Compound; Symmetry; Case; Theory; Remark; Result
Cd5OS4; No. 119; -; DFT-LDA; doubtful: it includes the strain energy of another functional's geometry; heat of formation -0.72 eV per atom
Ru3CuAl8; Immm; -; BEEF-vdW; doubtful: it includes the strain energy of another functional's geometry; heat of formation -0.52 eV per atom
gallium aluminum phosphide (Ga4Al3P7); No. 44; Ge_Ga center (site 1 of 2), 1 in 8; DFT (r2SCAN); -; ΔE_sub 1.87 eV
AlGaB2P4; No. 8; (010)-oriented surface, 5.2 Å film; hybrid DFT (HSE06); -; E_vac − E_VBM 5.84 eV